First-principles data

diniobium pentoxide in Pmmn; rVV10; mean electron mass: 0.67 electron masses [expt.: Nb2O5 (phase not stated): electron mass 3 m_e (density-of-states)]
LaInZnTeSe₂ in Pm; AM05; mean electron mass: 0.29 electron masses